Simulation summary

an isolated pair of neutral Ni and Bi atoms, lowest electronic state found, relative to the separate atoms
functional: scalar-relativistic CCSD(T)
remark: not checked against measurements; lacks spin-orbit coupling, which matters here
E_int at R = 1 Å: 197.6 eV
E_int at R = 1.1 Å: 124.1 eV
E_int at R = 1.2 Å: 78.26 eV
E_int at R = 1.3 Å: 49.28 eV
E_int at R = 1.4 Å: 31.04 eV
E_int at R = 1.5 Å: 19.41 eV

amorphous Al2O3 surface bearing 7.2 OH groups per nm², reaction O-[C2H5]* + MoO2Cl2 → O-MoO2Cl* + [C2H5]Cl at a full inhibitor layer of iodoethane (bound by EtI + H* → C2H5* + HI; 4.5 per nm²), 1.11 nm² supercell
functional: rev-vdW-DF2//r²SCAN+rVV10
remark: not checked against measurements; one patch of a glass that a learned potential made; the slab has a lower form
reaction energy from the separated reactants to the adsorbed products: -0.85 eV
reaction energy between isolated reactants and isolated products: -0.96 eV